Computed values

- Hf5CN4 (#166), -0.75% biaxial strain in the (0001) plane: LDA lattice strain perpendicular to the (0001) planes 0.624 %
- ordered W0.5Mo0.5Al5 (#149), +1% biaxial strain in the (0001) plane: PBEsol lattice strain perpendicular to the (0001) planes -0.428 %
- Ge9Si (R3m), -1.5% biaxial strain in the (0001) plane: PBEsol lattice strain perpendicular to the (0001) planes 0.579 %
- HfBaN2 (#160), -2.4% biaxial strain in the (0001) plane: PBEsol lattice strain perpendicular to the (0001) planes 1.237 %
- ordered AlAs0.5Sb0.5 (#156), -2% biaxial strain in the (0001) plane: PBEsol lattice strain perpendicular to the (0001) planes 1.014 %
- ordered AlP0.6As0.4 (#160), +1.5% biaxial strain in the (0001) plane: PBEsol lattice strain perpendicular to the (0001) planes -0.807 %
- Li2MnF6 (P-3m1), -2% biaxial strain in the (0001) plane: PBEsol lattice strain perpendicular to the (0001) planes 1.313 %
- SnGeBi2Te5 (#160), +1.2% biaxial strain in the (0001) plane: rev-vdW-DF2 lattice strain perpendicular to the (0001) planes -1.111 %
- FeCr5Se3Te3 (#156), -1.5% biaxial strain in the (0001) plane: PBEsol lattice strain perpendicular to the (0001) planes 1.347 %
- ZnCaO2 (#156), +2% biaxial strain in the (0001) plane: PBEsol lattice strain perpendicular to the (0001) planes -1.510 %
- 2H-WSe2 (#194), -1.5% biaxial strain in the (0001) plane: PBE+D3(BJ) lattice strain perpendicular to the (0001) planes 0.607 %
- PtSnSe4 (#164), +1.5% biaxial strain in the (0001) plane: rVV10 lattice strain perpendicular to the (0001) planes -2.437 %